(11-20) ordered Cd0.5Zn0.5S surface (P3m1), 7.9 Å film by PBE → EA 4.07 eV
AlMo3C2N2 (P-3m1) by r2SCAN → cell parameter a 2.890 angstrom, lattice constant c 10.88 angstrom
(100) K2NiF4-type Ba2ZrS4 surface, 12.3 Å film by LDA → EA 3.95 eV
(11-20) ordered In0.5Al0.5P0.5As0.5 surface (P3m1), 10.3 Å film by HSE06@PBE → EA 3.72 eV